Calculated properties

Task: estimate the r2SCAN meta-GGA result for Ba4Rh2Ag5 (space group P2/m).
Answer: nearest neighbours (Rh–Rh) 2.54 Å, nearest neighbours (Rh–Ag) 2.75 Å, nearest neighbours (Ag–Ag) 2.91 Å and nearest neighbours (Ba–Rh) 3.21 Å

Task: estimate the r2SCAN meta-GGA result for Ba8MgZn2 (space group C2/m).
Answer: log moment slope with log volume 2.01 and hydrostatic bulk modulus 11.1 GPa

Task: estimate the HSE06 hybrid DFT result for GaCsH4 (space group P4_2/nmc, No. 137).
Answer: calculated least direct gap 5.74 eV and calculated band gap with spin-orbit coupling 5.71 eV

Q: What does r2SCAN meta-GGA give for L21 AlZrCo2?
A: The interband ε2 (3 eV) is 19 and the interband ε2 (5 eV) is 11.

Q: What does r2SCAN+rVV10 give for Ag2SrBaAs2 (space group P-3m1, No. 164)?
A: The bulk modulus is 56 GPa.

Task: estimate the r2SCAN meta-GGA result for RuTaSi (space group Ima2, No. 46).
Answer: interband ε2 (0.5 eV) 65, interband ε2 (0.75 eV) 37, interband ε2 (1 eV) 31, interband ε2 (1.25 eV) 29, interband ε2 (1.5 eV) 25 and interband ε2 (2 eV) 26

Task: estimate the r2SCAN meta-GGA result for LaCo2Al5 (space group Immm).
Answer: interband ε2 (3 eV) 16 and interband ε2 (5 eV) 10

Q: What does r2SCAN meta-GGA give for Al3Ag2 (space group R-3m, No. 166)?
A: The unscreened plasma energy of free electrons is 6.89 eV, the least unscreened plasma energy over polarisations is 5.37 eV, the lowest plasmon is 12.49 eV, the plasmonic quality −ε1/ε2 at 633 nm is 1.1, the sunlight absorbed by an opaque piece is 21 % and the daylight through a 10 nm film is 17 %.

Task: estimate the r2SCAN meta-GGA result for manganese distannide (MnSn2) (space group I4/mcm, No. 140).
Answer: wavelength (dip in reflectance) 450 nm and reflectance (dip in reflectance) 61 %

Task: estimate the r2SCAN+U result for Mo4FeSr5O15 (space group P1, No. 1).
Answer: distance to the next valence band of its spin 0.04 eV

Task: estimate the r2SCAN+rVV10 result for TiSbTe4 (space group C2/m, No. 12).
Answer: absorption of a small sphere in water (400 to 700 nm) 12 μm²/μm³ and absorption of a small sphere in water (700 to 1350 nm) 5.9 μm²/μm³

Q: What does r2SCAN+U give for RhCoBiO6 (space group P312, No. 149)?
A: The mean Bader basin volume (Bi) is 15.2 Å³, the mean Bader basin volume (Co) is 6.9 Å³, the mean Bader basin volume (Rh) is 10.2 Å³ and the mean Bader basin volume (O) is 11.5 Å³.